Simulation summary

TiRhPdCu in Pmmm by r²SCAN → interband ε<sub>2</sub> at 3 eV 21, interband ε<sub>2</sub> at 5 eV 6.8
Zr<sub>4</sub>RhCu<sub>3</sub> in R-3m by r²SCAN → interband ε<sub>2</sub> at 3 eV 8.2, interband ε<sub>2</sub> at 5 eV 10
TiFe<sub>4</sub>Al<sub>8</sub> in I4/mmm by r²SCAN → interband ε<sub>2</sub> at 3 eV 14, interband ε<sub>2</sub> at 5 eV 15
ScPd<sub>3</sub>Au<sub>2</sub> in Cmmm by r²SCAN → interband ε<sub>2</sub> at 0.5 eV 26, interband ε<sub>2</sub> at 0.75 eV 23, interband ε<sub>2</sub> at 1 eV 18, interband ε<sub>2</sub> at 1.25 eV 24, interband ε<sub>2</sub> at 1.5 eV 21, interband ε<sub>2</sub> at 2 eV 20
Y4Pd2Zn in R-3m by r²SCAN → interband ε<sub>2</sub> at 3 eV 4.9, interband ε<sub>2</sub> at 5 eV 6.7
Au<sub>2</sub>Zn<sub>3</sub>Ga in Pmc2<sub>1</sub> by r²SCAN → interband ε<sub>2</sub> at 0.5 eV 195, interband ε<sub>2</sub> at 0.75 eV 114, interband ε<sub>2</sub> at 1 eV 64, interband ε<sub>2</sub> at 1.25 eV 41, interband ε<sub>2</sub> at 1.5 eV 31, interband ε<sub>2</sub> at 2 eV 20
Al<sub>5</sub>S<sub>8</sub> in F-43m by r²SCAN → interband ε<sub>2</sub> at 3 eV 0.17, interband ε<sub>2</sub> at 5 eV 2.9
NbRhGe in Pnma by r²SCAN → interband ε<sub>2</sub> at 0.5 eV 57, interband ε<sub>2</sub> at 0.75 eV 47, interband ε<sub>2</sub> at 1 eV 38, interband ε<sub>2</sub> at 1.25 eV 40, interband ε<sub>2</sub> at 1.5 eV 37, interband ε<sub>2</sub> at 2 eV 29
Pd6Pt2Al in P42/mnm by r²SCAN → interband ε<sub>2</sub> at 3 eV 11, interband ε<sub>2</sub> at 5 eV 5.2
Lu<sub>5</sub>Sn<sub>3</sub>O in P6<sub>3</sub>/mcm by r²SCAN → interband ε<sub>2</sub> at 3 eV 13, interband ε<sub>2</sub> at 5 eV 8.8
HfRh<sub>4</sub>Zn<sub>2</sub>Al in P4/mmm by r²SCAN → interband ε<sub>2</sub> at 0.5 eV 28, interband ε<sub>2</sub> at 0.75 eV 26, interband ε<sub>2</sub> at 1 eV 25, interband ε<sub>2</sub> at 1.25 eV 23, interband ε<sub>2</sub> at 1.5 eV 24, interband ε<sub>2</sub> at 2 eV 18
BaMgAlGe2 in I-4m2 by r²SCAN → interband ε<sub>2</sub> at 3 eV 19, interband ε<sub>2</sub> at 5 eV 8.1
TiNbGa<sub>2</sub> in Amm2 by r²SCAN → interband ε<sub>2</sub> at 3 eV 14, interband ε<sub>2</sub> at 5 eV 8.6
Sr<sub>2</sub>Pt<sub>4</sub>Ga<sub>3</sub>Sb in P-4m2 by r²SCAN → interband ε<sub>2</sub> at 3 eV 7.1, interband ε<sub>2</sub> at 5 eV 5.2
La<sub>3</sub>Pd<sub>7</sub>B<sub>2</sub> in R-3m by r²SCAN → interband ε<sub>2</sub> at 3 eV 15, interband ε<sub>2</sub> at 5 eV 7.8
BiCuSe3 in C2/m by r2SCAN+rVV10 → interband ε<sub>2</sub> at 3 eV 11, interband ε<sub>2</sub> at 5 eV 6.6